| formula | case | functional | remark | result |
|---|---|---|---|---|
| Mo substituting for Sc at the Σ5 (310)[001] symmetric tilt grain boundary in L12 Al3Sc | most stable site, one solute atom per 1.06 nm² | r²SCAN | - | shortest Mo-Al distance from the solute 2.71 Å; shortest Mo-Sc distance from the solute 3.52 Å; net atomic charge of the Mo solute (Bader) -1.64 e; volume of the Voronoi polyhedron around the Mo solute 16.3 Å3 |
| θ-CuAl2 with Mo substituted on Al sites at the (101)[010] symmetric tilt grain boundary | most stable site, one solute atom per 0.92 nm² | r²SCAN | a lower structure of the clean boundary exists | shortest Mo-Al distance from the solute 2.59 Å; shortest Mo-Cu distance from the solute 2.83 Å; net atomic charge of the Mo solute (Bader) -0.88 e; volume of the Voronoi polyhedron around the Mo solute 16.4 Å3 |
| Mo substituting for Ni at the Σ3 (112)[1-10] symmetric tilt grain boundary in NiAl with the CsCl structure | most stable site, one solute atom per 0.80 nm² | r²SCAN | - | shortest Mo-Al distance from the solute 2.51 Å; shortest Mo-Ni distance from the solute 2.83 Å; net atomic charge of the Mo solute (Bader) -2.56 e; local magnetic moment of the Mo solute from Hirshfeld analysis 0.00 Bohr magnetons; volume of the Voronoi polyhedron around the Mo solute 13.1 Å3 |